DFT (PBEsol) gives AlB₄Mo [P6/mmm, hexagonal] a lattice constant a of 2.969 Å, a lattice constant c of 6.706 Å, a density of 5.390 g/cm³ and a mean distance to the nearest neighbour of 1.942 Å.
r2SCAN meta-GGA predicts that As₃Ga₂In₂P [P3m1, trigonal] has a lattice constant a of 4.111 Å, a lattice constant c of 13.62 Å, a density of 5.204 g/cm³, a mean distance to the nearest neighbour of 2.491 Å, a shortest distance from Ga to its first shell of neighbours of 2.451 Å and a longest distance from Ga to its first shell of neighbours of 2.500 Å.
r2SCAN meta-GGA predicts that LaScIn2O6 [R-3] (-1.6% uniaxial strain along [11-20]) has a lattice constant a of 5.532 Å, a lattice constant c of 17.23 Å, a density of 5.622 g/cm³, a mean distance to the nearest neighbour of 2.143 Å, a shortest distance from In to its first shell of neighbours of 2.102 Å and a longest distance from In to its first shell of neighbours of 2.307 Å.
r2SCAN meta-GGA gives NbPtAl2 [P4/mmm] (-1.5% uniaxial strain along [001]) a lattice constant a of 2.941 Å, a lattice constant c of 7.178 Å, a density of 9.143 g/cm³, a mean distance to the nearest neighbour of 2.691 Å, a shortest distance from Nb to its first shell of neighbours of 2.869 Å and a longest distance from Nb to its first shell of neighbours of 2.941 Å.
r2SCAN meta-GGA gives CSi₆Sn [Pm, monoclinic] ((100) plane strained biaxially by -2.25%) a lattice constant a of 6.171 Å, a lattice constant b of 3.593 Å, a lattice constant c of 6.452 Å, a density of 3.473 g/cm³, a mean distance to the nearest neighbour of 2.140 Å and a shortest distance from Sn to its first shell of neighbours of 2.533 Å.
HSE06 hybrid DFT predicts that AlIn₃O₆ [P6̄m2, hexagonal] has a lattice constant a of 3.412 Å, a lattice constant c of 12.09 Å, a density of 6.368 g/cm³, a mean distance to the nearest neighbour of 2.020 Å, a shortest distance from Al to its first shell of neighbours of 1.834 Å and a longest distance from Al to its first shell of neighbours of 1.970 Å.
r2SCAN+D3(BJ) gives Hf₃SSe₅ [R3, rhombohedral] a lattice constant a of 6.460 Å, a lattice constant c of 18.52 Å, a density of 7.160 g/cm³, a mean distance to the nearest neighbour of 2.609 Å and a mean distance from Se to its 3 nearest neighbours of 2.668 Å.
r2SCAN meta-GGA predicts that Ta2IrCo3 [R-3m] (remark: doubtful: the cells may be in different spin or electronic states, so their differences needn't come from the stated change) has a lattice constant a of 4.714 Å and a lattice constant c of 12.79 Å.
r2SCAN meta-GGA predicts that Cu₄KP₃ [R3̄m, rhombohedral] has a lattice constant a of 3.837 Å, a lattice constant c of 32.53 Å, a density of 4.639 g/cm³ and a mean distance to the nearest neighbour of 2.395 Å.
r2SCAN+rVV10 predicts that S₇SeSn₂Ta₂ [P3m1, trigonal] has a lattice constant a of 3.533 Å, a lattice constant c of 23.99 Å, a density of 5.782 g/cm³ and a mean distance to the nearest neighbour of 2.526 Å.
HSE06 hybrid DFT gives Cd₃STe₃Zn [R3m, rhombohedral] ((112̄0) plane strained biaxially by +1.5%) a lattice constant a of 4.480 Å, a lattice constant c of 44.38 Å, a density of 5.352 g/cm³, a mean distance to the nearest neighbour of 2.681 Å, a shortest distance from S to its first shell of neighbours of 2.561 Å and a longest distance from S to its first shell of neighbours of 2.690 Å.
DFT (PBEsol) predicts that Mg₅SSe₄ [I4/mmm, tetragonal] has a lattice constant a of 3.821 Å, a lattice constant c of 26.97 Å, a density of 3.961 g/cm³ and a mean distance to the nearest neighbour of 2.655 Å.
r2SCAN meta-GGA gives 2H-SZn (6 GPa) a lattice constant a of 3.719 Å, a lattice constant c of 6.123 Å, a density of 4.413 g/cm³, a mean distance to the nearest neighbour of 2.283 Å, a shortest distance from S to its first shell of neighbours of 2.283 Å and a longest distance from S to its first shell of neighbours of 2.284 Å. Measurements on SZn (wurtzite 2H, P63mc) at ambient pressure find a density of 4.089 g/cm³ (X-ray density). Measurements on SZn (wurtzite, P63mc) at ambient pressure find a = 3.819, c = 6.246 Å.
r2SCAN+rVV10 gives Bi₂Ge₂S₅ [P3̄m1, trigonal] a lattice constant a of 3.924 Å, a lattice constant c of 15.66 Å, a density of 5.752 g/cm³ and a mean distance to the nearest neighbour of 2.712 Å.
HSE06 hybrid DFT predicts that Cd2HgS2Te [Cm] has a lattice constant a of 4.328 Å, a lattice constant b of 6.097 Å, a lattice constant c of 7.492 Å, a density of 5.977 g/cm³, a mean distance to the nearest neighbour of 2.598 Å and a mean distance from Te to its 4 nearest neighbours of 2.811 Å.
r2SCAN meta-GGA gives HfScZr₃ [Cm, monoclinic] ((001) plane strained biaxially by +1.6%) a lattice constant a of 10.29 Å, a lattice constant b of 4.581 Å, a lattice constant c of 7.214 Å, a density of 7.001 g/cm³, a mean distance to the nearest neighbour of 3.163 Å and a shortest distance from Hf to its first shell of neighbours of 3.183 Å.
HSE06+D3 gives BiCl₆In [P312, trigonal] a lattice constant a of 6.743 Å, a lattice constant c of 6.195 Å, a density of 3.652 g/cm³ and a mean distance to the nearest neighbour of 2.557 Å.
r2SCAN meta-GGA gives GaSc₃Zn₂ [P3̄m1, trigonal] a lattice constant a of 4.711 Å, a lattice constant c of 5.777 Å, a density of 5.015 g/cm³ and a mean distance to the nearest neighbour of 2.837 Å.
r2SCAN meta-GGA gives Al4P3Sb [Amm2] (-1.2% uniaxial strain along [100]) a lattice constant a of 3.943 Å, a lattice constant b of 7.999 Å, a lattice constant c of 11.36 Å, a density of 2.990 g/cm³, a mean distance to the nearest neighbour of 2.404 Å and a shortest distance from P to its first shell of neighbours of 2.358 Å.
r2SCAN meta-GGA gives LaNbO₄ [Cmc2₁, orthorhombic] a lattice constant a of 3.947 Å, a lattice constant b of 14.64 Å, a lattice constant c of 5.682 Å, a density of 5.985 g/cm³, a mean distance to the nearest neighbour of 2.016 Å and a mean distance from La to its 9 nearest neighbours of 2.615 Å. Experimentally, LaNbO4 (monoclinic, C2/c) has a density of 5.906 g/cm³ (powder, X-ray density, XRD unit cell).
DFT (PBEsol) gives H₂Li₂OS [Pmn2₁, orthorhombic] a lattice constant a of 5.508 Å, a lattice constant b of 4.554 Å, a lattice constant c of 5.141 Å, a density of 1.647 g/cm³ and a mean distance to the nearest neighbour of 1.440 Å.
r2SCAN meta-GGA predicts that HfTiNbN3 [I4mm] (at 4.5 GPa) has a lattice constant a of 3.094 Å, a lattice constant c of 13.28 Å, a density of 9.434 g/cm³, a mean distance to the nearest neighbour of 2.131 Å, a shortest distance from Ti to its first shell of neighbours of 2.118 Å and a longest distance from Ti to its first shell of neighbours of 2.329 Å.
r2SCAN+D3(BJ) predicts that AlPS4 [I-4] has a lattice constant a of 5.488 Å, a lattice constant c of 8.722 Å, a density of 2.354 g/cm³, a mean distance to the nearest neighbour of 2.081 Å and a shortest distance from Al to another atom of 2.263 Å.
r2SCAN meta-GGA predicts that AgCu₃Ir [Cm, monoclinic] ((001) plane strained biaxially by +1.2%) has a lattice constant a of 4.697 Å, a lattice constant b of 2.713 Å, a lattice constant c of 10.73 Å, a density of 12.05 g/cm³, a mean distance to the nearest neighbour of 2.587 Å and a shortest distance from Ag to its first shell of neighbours of 2.712 Å.